Simulation summary

[DFT (r2SCAN)] SrAg6Zn6 (C2/m), neutral zinc vacancy (VZn) (site 1 of 2), simulation box of 26 atoms: density of states N(E) averaged over approximately E_F ± 0.4 eV = 0.323 states/eV per atom
[hybrid DFT (HSE06)] Y2Pd5Ge2 (P4/mmm) (remark: doubtful: it includes the strain energy of another functional's geometry): formation energy = -1.03 eV atom⁻¹